Simulation summary

When NiTeBr in R3m (in the RhTeBr lattice) is calculated with rVV10 (remark: doubtful), the magnetic moment is 0.2 μ_B/atom. We ran HSE06 on TiVS₂Se₂ in P-6m2 and found that its magnetic moment is 0.2 μ_B/atom. We ran HSE06 on LaFe2Ge in P63/mmc and found that its magnetic moment is 1.1 μ_B/atom. When ZrFe₂Sb in P6₃/mmc is calculated with HSE06 (remark: not the ground state), the magnetic moment is 1.2 μ_B/atom.